Calculated properties

acid hydrolysis of the Si–O bond in the SiO2 cluster model SiF3-OSi(OH)3 by aqueous H3O⁺, 2 additional explicit H₂O, etchant at 1 mol L⁻¹, associative reaction path / ωB97M-V/C-PCM//B3LYP-D4 (remark: this method missed its lab check; probably too high, as the hydronium must stay beside the bond) / Gibbs energy of the fourth intermediate relative to the separated reactants (adduct, 25 °C): 64.0 kJ/mol / Gibbs energy of the fifth transition state relative to the separated reactants (Si-O breaks, 25 °C): 73.4 kJ/mol / Gibbs energy of the product complex relative to the separated reactants (25 °C): 47.8 kJ/mol